{"formula": "S2Sc2Te(012) surface", "sg": "Fddd", "xc": "DFT-r2SCAN", "surface formation energy [J m⁻²]": 0.49}
{"formula": "PbTe2(213) surface", "sg": "I4/mcm", "xc": "r2SCAN+rVV10", "surface formation energy [J m⁻²]": 0.39}
{"formula": "N4TiZr3(01-15) surface", "sg": "R-3m", "xc": "DFT-r2SCAN", "surface formation energy [J m⁻²]": 1.89}
{"formula": "Ag3RbTe2(111) surface", "sg": "C2/m", "xc": "r2SCAN+rVV10", "surface formation energy [J m⁻²]": 0.38}
{"formula": "SrWN3", "sg": "P1", "case": "(001) surface", "xc": "DFT-r2SCAN", "remark": "may be polar", "surface formation energy [J m⁻²]": 1.16}
{"formula": "double perovskite Ba2O6SbSm(100) surface", "xc": "r2SCAN+rVV10", "surface formation energy [J m⁻²]": 1.30}
{"formula": "As2CsFe2(001) surface", "sg": "I4/mmm", "xc": "DFT-r2SCAN", "surface formation energy [J m⁻²]": 0.31}
{"formula": "Al9ErNi3(11-20) surface", "sg": "R32", "case": "ISPIN = 1", "xc": "DFT-r2SCAN", "surface formation energy [J m⁻²]": 1.66}
{"formula": "AlGaO2(011) surface", "sg": "Ima2", "xc": "DFT-r2SCAN", "surface formation energy [J m⁻²]": 0.72}
{"formula": "Ba3Nb5O15(111) surface", "sg": "P4/mbm", "xc": "DFT-r2SCAN", "surface formation energy [J m⁻²]": 1.06}
{"formula": "Ba2InTe5Y(010) surface", "sg": "Cmc21", "xc": "DFT-r2SCAN", "surface formation energy [J m⁻²]": 0.30}
{"formula": "CuZr2(100) surface", "sg": "I4/mmm", "xc": "DFT-r2SCAN", "surface formation energy [J m⁻²]": 2.01}
{"formula": "AsGd2O5(100) surface", "sg": "P-1", "xc": "DFT-r2SCAN", "surface formation energy [J m⁻²]": 0.33}
{"formula": "Aurivillius-phase Bi2O9SrTa2(111) surface", "sg": "Cmc21", "xc": "DFT-r2SCAN", "surface formation energy [J m⁻²]": 0.99}
{"formula": "Fe5Ir(331) surface", "sg": "Cmmm", "xc": "DFT-r2SCAN", "surface formation energy [J m⁻²]": 2.68}
{"formula": "AlErFe2(0001) surface", "sg": "P63/mmc", "xc": "DFT-r2SCAN", "surface formation energy [J m⁻²]": 1.77}
{"formula": "Ag3Hg2In3Te8", "sg": "P-4", "case": "(110) surface", "xc": "DFT-r2SCAN", "surface formation energy [J m⁻²]": 0.25}
{"formula": "CdCu2Se2SnTe2(010) surface", "sg": "Fmm2", "xc": "DFT-r2SCAN", "surface formation energy [J m⁻²]": 0.36}
{"formula": "Fe7Ge(001) surface", "sg": "I4/mmm", "xc": "DFT-r2SCAN", "surface formation energy [J m⁻²]": 1.95}
{"formula": "AlHf4Si(321) surface", "sg": "I422", "xc": "r2SCAN+rVV10", "surface formation energy [J m⁻²]": 2.52}
{"formula": "Cd4STe3(11-21) surface", "sg": "P3m1", "xc": "r2SCAN+rVV10", "surface formation energy [J m⁻²]": 0.43}
{"formula": "In5As3S3", "sg": "Pmm2", "case": "(100) surface", "xc": "DFT-r2SCAN", "surface formation energy [J m⁻²]": 0.49}
{"formula": "GaI3O9(11-21) surface", "sg": "P63", "xc": "DFT-r2SCAN", "surface formation energy [J m⁻²]": 0.59}
{"formula": "AlHf3N4(110) surface", "sg": "Pm-3m", "xc": "DFT-r2SCAN", "surface formation energy [J m⁻²]": 1.07}